Calculated properties

We ran TASK on r2SCAN geometries on Be-substituted GaAlAs<sub>2</sub> (P-4m2, 3.12% of Al atoms replaced, dopant density 3.4×10²⁰ cm⁻³) (neutral dopants arranged periodically in an ordered alloy, fixed undoped r2SCAN cell, without spin-orbit interaction) (remark: the same calculation in HSE06 missed its lab check) and found that its optical mass for E ∥ c in the rigid-band model of the undoped crystal at matched hole density is 0.460 m₀ and its optical (conductivity) effective mass of holes normal to the c axis (undoped host, RBA, same carrier density) is 0.466 m₀.
We ran HSE06 on r2SCAN geometries on Zn<sub>2</sub>SnO<sub>4</sub> (P<sub>4122</sub>):F_O 6.25%, 3.1×10²¹ cm⁻³ (neutral dopants in a periodic supercell, site with 3 Zn and 1 Sn neighbours, lattice fixed at the undoped host's r2SCAN values, site symmetry 1, without spin-orbit coupling) (remark: this method missed its lab check; another form is close in energy, and other methods may prefer it) and found that its Drude effective mass in the c direction of the dopant-free host with the same number of electrons in rigid bands is 0.556 m₀ and its rigid-band optical mass m*<sub>opt</sub> perpendicular to c of the undoped crystal at matched electron density is 0.573 m₀.